Calculated properties

Randomly located carbon interstitial defects (C_i) in Ir [Fm-3m] (5.8 for every 100 atomic sites of the perfect crystal) was studied in GGA-PBEsol, where its typical C–C nearest-neighbor distance equals 3.59 Å, its typical nearest-neighbor distance from C to Ir equals 2.02 Å and its typical Ir–Ir nearest-neighbor distance equals 2.66 Å.
Within GGA-PBEsol, randomly placed interstitial C atoms in Al3Sc [Pm-3m] (12.0 per 100 lattice sites) is found to have a typical C–C nearest-neighbor distance of 3.02 Å, a typical nearest-neighbor distance from C to Sc of 2.18 Å, a typical nearest-neighbor distance from C to Al of 2.02 Å, a typical Sc–Sc nearest-neighbor distance of 4.00 Å, a typical nearest-neighbor distance from Sc to Al of 2.85 Å and a typical Al–Al nearest-neighbor distance of 2.86 Å.
amorphous TiC (melt-quenched) was studied in GGA-PBEsol (remark: some light atoms bonded to each other; not fully relaxed; a learned potential made the glass), where its typical C–C nearest-neighbor distance equals 1.46 Å, its typical nearest-neighbour distance from C to Ti equals 2.06 Å and its typical Ti–Ti nearest-neighbor distance equals 2.76 Å.
Randomly distributed C_N substitutional defects in N1 Ta1 [Fm-3m] (N-site fraction 24%, overall site fraction 12.0/100) was studied in GGA-PBEsol (remark: the perfect host distorts too), where its typical C–C nearest-neighbor distance equals 3.09 Å, its typical nearest-neighbor distance from C to N equals 3.00 Å, its typical nearest-neighbor distance from C to Ta equals 2.14 Å, its typical N–N nearest-neighbor distance equals 2.93 Å, its typical nearest-neighbor distance from N to Ta equals 2.18 Å and its typical Ta–Ta nearest-neighbor distance equals 2.92 Å.
Within GGA-PBEsol, randomly located carbon interstitial defects (C_i) in Si2 W1 [I4/mmm] (5.8 for every 100 atomic sites of the perfect crystal) (remark: the interstitials may not be on their most stable site) is found to have a typical C–C nearest-neighbor distance of 3.38 Å, a typical nearest-neighbor distance from C to W of 2.05 Å, a typical nearest-neighbor distance from C to Si of 1.85 Å, a typical W–W nearest-neighbor distance of 3.16 Å, a typical nearest-neighbor distance from W to Si of 2.55 Å and a typical Si–Si nearest-neighbor distance of 2.57 Å.
Within GGA-PBEsol, randomly distributed C_Si substitutional defects in Si2 Ti1 [Fddd] (Si-site fraction 18%, overall site fraction 11.9/100) (remark: the lattice partly rebuilt itself on relaxing) is found to have a typical C–C nearest-neighbor distance of 3.11 Å, a typical nearest-neighbor distance from C to Ti of 2.14 Å, a typical nearest-neighbor distance from C to Si of 1.97 Å, a typical Ti–Ti nearest-neighbor distance of 2.94 Å, a typical nearest-neighbor distance from Ti to Si of 2.51 Å and a typical Si–Si nearest-neighbor distance of 2.47 Å.